Task: estimate the r2SCAN on HSE06 geometries result for Pd on Si's site in zinc-blende SiGe in F-43m (an ordered alloy, charge -1, spin 1/2, about C1 symmetry, nucleus: Si with 4 Ge at 2.40 to 2.41 Å, 3.79 Å from the atom with the most spin) (remark: not the lowest state that a search found; the ground state is unsure; sensitive to the k-mesh; rough, as it's sensitive to the k-mesh; the isotropic part lacks core polarization).
Answer: isotropic ²⁹Si hyperfine coupling a -38.5 MHz and axial ²⁹Si hyperfine coupling b (A∥ = a + 2b) -4.15 MHz

Task: estimate the HSE result for Fe on Hf's site in HfSiO4 in I41/amd (charge -2, spin 2, about D2d symmetry, nucleus: Si with 4 O at 1.60 to 1.64 Å, 2.99 Å from the atom with the most spin, mean of 2 alike) (remark: the isotropic part lacks core polarization).
Answer: isotropic ²⁹Si hyperfine coupling a 0.31 MHz and axial ²⁹Si hyperfine coupling b (A∥ = a + 2b) -0.56 MHz

Task: estimate the r2SCAN on HSE06 geometries result for Sc on Si's site in β-Si3N4 in P63/m (charge 0, spin 1/2, about Cs symmetry, nucleus: Si with 4 N at 1.73 to 1.75 Å, 3.33 Å from the atom with the most spin, mean of 4 alike) (remark: the isotropic part lacks core polarization).
Answer: isotropic ²⁹Si hyperfine coupling a 5.40 MHz and axial ²⁹Si hyperfine coupling b (A∥ = a + 2b) -0.48 MHz

Q: What does PBEsol on HSE06 geometries give for F incorporated on the C sublattice paired with vanadium incorporated on the Si sublattice in 4H-SiC in No. 186 (4H polytype, charge 0, spin 1, on the hexagonal site of Si and the quasi-cubic site of C, about Cs symmetry, nucleus: Si with 4 C at 1.85 to 1.91 Å, 3.07 Å from the atom with the most spin, mean of 2 alike) (remark: the isotropic part lacks core polarization)?
A: The isotropic ²⁹Si hyperfine coupling a is -12.6 MHz and the axial ²⁹Si hyperfine coupling b (A∥ = a + 2b) is -0.73 MHz.

Task: estimate the DD-PBE0 on HSE06 geometries result for a S(Si)-Sb(Si) pair in diamond cubic Si (charge 0, spin 1/2, about C3v symmetry, nucleus: Si with 4 Si at 2.34 to 2.36 Å, 5.83 Å from the atom with the most spin, mean of 3 alike) (remark: the cell is far too small for this state; the isotropic part lacks core polarization).
Answer: isotropic ²⁹Si hyperfine coupling a -19.8 MHz and axial ²⁹Si hyperfine coupling b (A∥ = a + 2b) -0.39 MHz

Task: estimate the r2SCAN on HSE06 geometries result for Al on B's site next to Si on B's site in h-BN in P63/mmc (at the measured lattice, charge 0, spin 1/2, about C1 symmetry, nucleus: Si with 3 N at 1.68 to 1.71 Å, part of the defect and with the most spin) (remark: the isotropic part lacks core polarization).
Answer: isotropic ²⁹Si hyperfine coupling a -795 MHz and axial ²⁹Si hyperfine coupling b (A∥ = a + 2b) -59.2 MHz

Task: estimate the r2SCAN on HSE06 geometries result for a Si(Zr)-O(i) pair in monoclinic ZrO2 in No. 14 (charge +1, spin 1/2, about C1 symmetry, nucleus: Si with 6 O at 1.73 to 1.87 Å, part of the defect, 1.85 Å from the atom with the most spin) (remark: the isotropic part lacks core polarization).
Answer: isotropic ²⁹Si hyperfine coupling a 18.6 MHz and axial ²⁹Si hyperfine coupling b (A∥ = a + 2b) -0.26 MHz

Task: estimate the PBEsol on HSE06 geometries result for a B(Si)-O(N) pair in orthorhombic Si2N2O in No. 36 (charge -1, spin 1/2, about C1 symmetry, nucleus: Si with 1 O at 1.64 Å, 3 N at 1.71 to 1.78 Å and 1 B at 2.27 Å, 2.27 Å from the atom with the most spin) (remark: this charge is never the stable one; the isotropic part lacks core polarization).
Answer: isotropic ²⁹Si hyperfine coupling a -17.2 MHz and axial ²⁹Si hyperfine coupling b (A∥ = a + 2b) -11.8 MHz

Q: What does HSE give for an As(Si)-Sn(Si) pair in alpha-quartz SiO2 (charge 0, spin 1/2, about C1 symmetry, nucleus: Si with 4 O at 1.61 to 1.62 Å, 3.15 Å from the atom with the most spin) (remark: this charge is never the stable one; the isotropic part lacks core polarization)?
A: The isotropic ²⁹Si hyperfine coupling a is -20.2 MHz and the axial ²⁹Si hyperfine coupling b (A∥ = a + 2b) is -3.05 MHz.

Task: estimate the r2SCAN on HSE06 geometries result for a Si(C)-v(C) pair in cubic diamond (C) (charge +1, spin 1/2, about C2h symmetry, nucleus: Si with 6 C at 1.98 to 2.00 Å, part of the defect, 1.98 Å from the atom with the most spin) (remark: the isotropic part lacks core polarization).
Answer: isotropic ²⁹Si hyperfine coupling a 81.4 MHz and axial ²⁹Si hyperfine coupling b (A∥ = a + 2b) 1.71 MHz

Q: What does r2SCAN on HSE06 geometries give for a Si(Ga)-v(P) pair in 3C-GaP (charge +1, spin 1/2, about Cs symmetry, nucleus: Si with 3 P at 2.29 Å, part of the defect and with the most spin) (remark: this charge is never the stable one; the isotropic part lacks core polarization)?
A: The isotropic ²⁹Si hyperfine coupling a is -639 MHz and the axial ²⁹Si hyperfine coupling b (A∥ = a + 2b) is -37.6 MHz.

Task: estimate the r2SCAN on HSE06 geometries result for a Si(Al)-H(i) pair in theta-Al2O3 (charge +1, spin 1/2, on the Al site with 4 O at a mean 1.77 Å, about C1 symmetry, nucleus: Si with 4 O at 1.66 to 1.70 Å, part of the defect, 1.92 Å from the atom with the most spin) (remark: this charge is never the stable one; the isotropic part lacks core polarization).
Answer: isotropic ²⁹Si hyperfine coupling a -28.5 MHz and axial ²⁹Si hyperfine coupling b (A∥ = a + 2b) -10.3 MHz